{"formula": "Ga dangling bond (back-bonds to two As and one O) near Al2O3 on In0.5Ga0.5As(001) with a cation-terminated surface", "case": "0.4 Å into the In0.5Ga0.5As from interface 1, the upper cation-terminated (001) face of In0.5Ga0.5As against Al2O3", "xc": "HSE06", "remark": "one site in one model; one charge is only metastable; this method failed its lab check on Si and SiC", "thermodynamic charge-state transition energy (+1/0) from the valence band top of In0.5Ga0.5As [eV]": 0.85, "thermodynamic charge-state transition energy (0/-1) from the valence band top of In0.5Ga0.5As [eV]": 0.95}